L12 tantalum trialuminide, Cu<sub>Al</sub>, on 1 of 24 sublattice sites; DFT-PBE; unit-cell parameter a 3.989 Å; average bond length at the dopant site (12 nearest neighbors) 2.801 Å; change in average atomic volume -0.800 %
Heusler TiFe2Sn (Fm-3m); DFT (LDA); electronic DOS in a window of about ±0.2 eV centered on the Fermi energy 0.274 states/eV per atom; average band velocity magnitude at E<sub>F</sub> 1.631 10⁵ m/s